At the WC level, CuNbTiHf [P4mm] shows an average volume per atom of 17 Å^3/atom.

At the HSE level, CsRb2LaI6 [R3] shows a unit cell dimension a of 9.144 angstrom, a c of 23.86 angstrom, a theoretical density of 3.472 g/cm³, an average nearest-neighbor distance of 3.348 angstrom and an average distance from Rb to its 6 nearest neighbors of 3.743 angstrom.